DFT results

compound	system	method	remark	result
Si(OSiH3)2(SiH3)-H cluster (model of silicon's native oxide) with its Si-H bond oxidized by H2O2 and HF in aqueous solution	multi-step oxidation pathway, 3 extra explicit waters, 1 mol L⁻¹ pre-associated etchant	ωB97M-V/SMD//B3LYP-D4	this method missed its lab check	Δ‡G at 25 °C (greatest increase from the reactants or any preceding local minimum) 130.0 kJ mol⁻¹; per-bond log10 TST rate (rate in s⁻¹) for 1 M preassociated etchant at T = 25 °C -10.0
Hf–N bond-breaking step in wet etching of surface-oxidized hafnium nitride by aqueous HF with H3O⁺ (Hf(OH)3-NH2 cluster)	with 3 extra waters treated explicitly, 1 mol L⁻¹ preassembled etchant, metal first coordinates the incoming group	ωB97M-V/C-PCM//B3LYP-D4	this method missed its lab check; the metal has fewer neighbors than in many solids, so may react far more easily than its film; the metal may hold too few waters; ωB97M-V's barriers on metals are below measured ones	Δ‡G at 25 °C (greatest increase from the reactants or any preceding local minimum) 43.8 kJ mol⁻¹; per-bond log10 TST rate (rate in s⁻¹) for 1 M preassociated etchant at T = 25 °C 5.1
cleavage of the Ge–Ge bond in the Ge cluster model GeH(GeH3)2-GeH3 by aqueous NH2O⁻	3 more waters included explicitly, 1 mol dm⁻³ etchant, proceeds directly with no adduct	ωB97M-V/SMD//B3LYP-D4	this method missed its lab check; ωB97M-V's barriers for Ge and SiGe are far above those from measured etch rates	Δ‡G at 25 °C (greatest increase from the reactants or any preceding local minimum) 125.3 kJ mol⁻¹; log₁₀(k_TST/s⁻¹) per bond (25 °C, [etchant] = 1 M) -9.2; base-10 logarithm of the second-order rate constant per bond in L/(mol·s) from the Eyring equation at 25 °C and infinite dilution -9.2
the aqueous cleavage of the Si-O bond of SiF3-OSiH3 (a cluster model of SiO2) by H3PO4	2 further explicit waters, etchant at 1 mol/L, an alternative to the lowest path found, associative path	ωB97M-V/SMD//B3LYP-D4	this method missed its lab check	Δ‡G at 25 °C (greatest increase from the reactants or any preceding local minimum) 51.4 kJ mol⁻¹
aqueous Ga(OH)2(H2O)-AsH2 + HF reaction (Ga–As cleavage, GaAs cluster model)	4 additional explicit water molecules, 1 M etchant, direct pathway without an adduct, not the lowest path found	PBE0-D3(BJ)/SMD//B3LYP-D4	this method missed its lab check; the metal has fewer neighbors than in many solids, so may react far more easily than its film; the metal may hold too few waters; ωB97M-V's barriers on metals are below measured ones	Δ‡G at 25 °C (greatest increase from the reactants or any preceding local minimum) 84.9 kJ mol⁻¹
aqueous Al(OH)2(H2O)-NH2 + HBr reaction (Al–N cleavage, AlN cluster model)	with 3 extra waters treated explicitly, 1 mol L⁻¹ preassembled etchant, metal first coordinates the incoming group	ωB97M-V/C-PCM//B3LYP-D4	this method missed its lab check; the metal has fewer neighbors than in many solids, so may react far more easily than its film; the metal may hold too few waters; ωB97M-V's barriers on metals are below measured ones	Δ‡G at 25 °C (greatest increase from the reactants or any preceding local minimum) 56.1 kJ mol⁻¹; per-bond log10 TST rate (rate in s⁻¹) for 1 M preassociated etchant at T = 25 °C 3.0
aqueous oxidation of the Si-H bond of SiH2(CH3)-H (a cluster model of hydrogen-rich SiC or SiCO) by H2O2	3 additional explicit waters, etchant concentration 1 mol L⁻¹, via a stepwise oxidation mechanism, not the lowest route located	LC-ωPBE-D3(BJ)/SMD//B3LYP-D4	this method missed its lab check	Δ‡G at 25 °C (greatest increase from the reactants or any preceding local minimum) 164.4 kJ mol⁻¹
HF2⁻-induced splitting of Sc(OH)2(H2O)-NHSc(OH)2(H2O) (ScN model cluster) at its Sc–N bond under aqueous conditions	3 additional explicit waters, etchant concentration 1 mol/L, via initial coordination of the entering group to the metal	r2SCAN-D4/SMD//B3LYP-D4	this method missed its lab check; the metal has fewer neighbors than in many solids, so may react far more easily than its film; the metal may hold too few waters; ωB97M-V's barriers on metals are below measured ones; forms with a further bridge, which can be much lower, were left out	Δ‡G at 25 °C (greatest increase from the reactants or any preceding local minimum) 33.4 kJ mol⁻¹; log₁₀(k_TST/s⁻¹) per bond (25 °C, [etchant] = 1 M) 6.9
OH⁻-mediated Si–N bond breaking in the Si(OH)3-NH2 cluster model of silicon nitride in water	plus 6 explicit H2O, etchant conc. 1 M, proceeding associatively	r2SCAN-D4/SMD//B3LYP-D4	this method missed its lab check; ωB97M-V's Si-N barriers are far below those from measured etch rates	Δ‡G at 25 °C (greatest increase from the reactants or any preceding local minimum) 46.0 kJ mol⁻¹; log₁₀(k_TST/s⁻¹) per bond (25 °C, [etchant] = 1 M) 4.7
aqueous Hf(OH)3-OHf(OH)3 + H3PO4 reaction (Hf–O cleavage, HfO2 cluster model)	no further explicit waters, etchant at 1 mol/L, a path on which the metal first binds the new group	ωB97M-V/C-PCM//B3LYP-D4	this method missed its lab check; the metal has fewer neighbors than in many solids, so may react far more easily than its film; the metal may hold too few waters; ωB97M-V's barriers on metals are below measured ones; forms with a further bridge, which can be much lower, were left out	ΔG‡(25 °C, largest rise from reactants or any earlier minimum, incl. off-path) 82.9 kJ mol⁻¹; log₁₀(k_TST/s⁻¹) per bond (25 °C, [etchant] = 1 M) -1.7
aqueous cleavage of the Ge-Ge bond of Ge(OGeH3)(GeH3)2-GeH3 (a cluster model of germanium under its native oxide) by HF	3 more waters included explicitly, 1 mol dm⁻³ etchant, proceeds directly with no adduct	LC-ωPBE-D3(BJ)/SMD//B3LYP-D4	this method missed its lab check; ωB97M-V's barriers for Ge and SiGe are far above those from measured etch rates	Δ‡G at 25 °C (greatest increase from the reactants or any preceding local minimum) 155.7 kJ mol⁻¹; log₁₀(k_TST/s⁻¹) per bond (25 °C, [etchant] = 1 M) -14.5
cleavage of the Si–O bond in the cluster model Si(NH2)3–OSiH3 of silicon oxynitride by HF2⁻ and NH4⁺ in water	with 3 extra water molecules treated explicitly, 1 mol L⁻¹ preassembled etchant, via an associative pathway	PBE0-D3(BJ)/SMD//B3LYP-D4	this method missed its lab check; probably overstates the barrier, as another protonated group would leave first	ΔG‡(25 °C, largest rise from reactants or any earlier minimum, incl. off-path) 93.9 kJ mol⁻¹; per-bond log10 TST rate (rate in s⁻¹) for 1 M preassociated etchant at T = 25 °C -3.7
aqueous-phase reaction Si(CF3)(OH)2-OSiH3 + H3PO4 breaking the Si-O bond (cluster model of a low-k film or silane monolayer)	3 additional explicit waters, etchant concentration 1 mol/L, associative mechanism, alternative to the lowest-energy path located	ωB97M-V/C-PCM//B3LYP-D4	this method missed its lab check	Δ‡G at 25 °C (greatest increase from the reactants or any preceding local minimum) 46.7 kJ mol⁻¹
aqueous cleavage of the Si-Si bond of SiF3-SiH2PH2 (a cluster model of phosphorus-doped silicon) by HF	3 additional explicit waters, etchant concentration 1 mol/L, associative mechanism, alternative to the lowest-energy path located	PBE0-D3(BJ)/SMD//B3LYP-D4	this method missed its lab check	Δ‡G at 25 °C (greatest increase from the reactants or any preceding local minimum) 110.5 kJ mol⁻¹
the aqueous cleavage of the Si-N bond of SiF3-NHSiH3 (a cluster model of silicon nitride) by H3PO4	no further explicit waters, etchant at 1 mol/L, associative path	r2SCAN-D4/SMD//B3LYP-D4	this method missed its lab check; ωB97M-V's Si-N barriers are far below those from measured etch rates	Δ‡G at 25 °C (greatest increase from the reactants or any preceding local minimum) 34.4 kJ mol⁻¹; log₁₀(k_TST/s⁻¹) per bond (25 °C, [etchant] = 1 M) 6.8
water attack on cluster-modeled ZnSe (Zn(OH)(H2O)2-SeH) with Zn-Se bond rupture in aqueous solution	hydrolysis in pure water, 3 additional explicit water molecules	ωB97M-V/C-PCM//B3LYP-D4	this method missed its lab check; the metal has fewer neighbors than in many solids, so may react far more easily than its film; the metal may hold too few waters; ωB97M-V's barriers on metals are below measured ones	Δ‡G at 25 °C (greatest increase from the reactants or any preceding local minimum) 60.4 kJ mol⁻¹; per-bond log10 TST rate (rate in s⁻¹) in water alone at T = 25 °C 2.2